DFT results

Compound, Symmetry, Case, Theory, Remark, Result
Sb6SSe3Te5, Cm, "sheet, 1 layer", SevenNet-0+D3(BJ) (machine-learned potential), -, ΔHf -0.1 eV/atom
Ta2NbN3, P-6, -, rSCAN, -, density of states N(E) averaged over approximately EF ± 0.4 eV 0.112 states/eV per atom
K2MnH6, Fm-3m, "Bi replacing Mn (Bi_Mn), 1 out of 4", MN15-L, "doubtful: the run may have ended in a false, metastable or unconverged electronic or spin state", net spin magnetic moment per cell 8.074 μ_B
LiFeCl4, I-4, -, GGA-PBEsol, -, mean atomic volume 26 Å^3/atom
PdAu4Ag4, I4/mmm, -, HSE, doubtful: it includes the strain energy of another functional's geometry, ΔHf -0.1 eV/atom
BeHg3TeS3, R3m, -, r²SCAN, -, electron band mass 0.10 m₀
c-Zr3N4, I-43d, "In substituting for Zr, 1 in 12", r²SCAN, -, energy of substitution 6.1 eV
Ag2CdSnS2Se2, Fmm2, -, SevenNet-l3i5 (machine-learned potential), -, bulk modulus B0 46 GPa
NiPdPt6Ge4, Pm, -, r²SCAN, -, bulk modulus B0 174 GPa
CoPTe, Pca21, "(010) surface, film thickness 17.4 Å", WC, doubtful: it includes the strain energy of another functional's geometry, surface energy per unit area 0.8 J/m2
ErAu4, I4/m, "(101) surface, film thickness 3.5 Å", DFT-LDA, doubtful: it includes the strain energy of another functional's geometry, surface energy per unit area 1.4 J/m2
Ta5Nb2Ni6, -, "thin film exposing the (10-11) face, slab thickness of about 8 Å, indexed in the ordered cell, Nb atoms nearest the surface replaced with Mo", GGA-PBEsol, -, theoretical Eg 0.0 eV